DFT-HSE06 run on α-quartz SiO₂, complex of carbon on the silicon site and copper at an interstitial site, lowest-energy configuration for each charge state (remark: it may have changed its form; not checked against measurements) finished: formation enthalpy change of the defect in charge state +1 with +2% equibiaxial strain in the (001) plane, Fermi energy at the valence-band edge = 229 meV
DFT-HSE06 run on InGaZnO4 in P2/m, Li on Zn's site next to a vacancy of O, with its cations ordered, in its lowest form at each charge (remark: a charge isn't stable at this strain; not checked against measurements) finished: formation enthalpy change of the defect in charge state -1 with +2% equibiaxial strain in the (001) plane, Fermi energy at the valence-band edge = -54 meV
DFT-HSE06 run on alpha-Al₂O₃ in #167, zinc on the aluminum site, lowest-energy configuration for each charge state (remark: the supercell may bias an open shell's anisotropy; it may have changed its form; not checked against measurements) finished: formation enthalpy change of the defect in charge state +1 with +2% equibiaxial strain in the (001) plane, Fermi energy at the valence-band edge = -204 meV, E_form(ε = +1%) − E_form(ε = 0), uniaxial σ ∥ [100], q = +1, EF = EV, lowest-energy orientation = -34 meV
DFT-HSE06 run on ferroelectric orthorhombic HfO₂, tungsten on the hafnium site, lowest-energy configuration for each charge state (remark: the supercell may bias an open shell's anisotropy; it may have changed its form; not checked against measurements) finished: formation enthalpy change of the defect in charge state +1 with +2% equibiaxial strain in the (001) plane, Fermi energy at the valence-band edge = 68 meV
DFT-HSE06 run on 4H-SiC in #186, gold on the silicon site, lowest-energy configuration for each charge state (remark: it may have changed its form; not checked against measurements) finished: formation enthalpy change of the defect in charge state +1 with +2% equibiaxial strain in the (001) plane, Fermi energy at the valence-band edge = -338 meV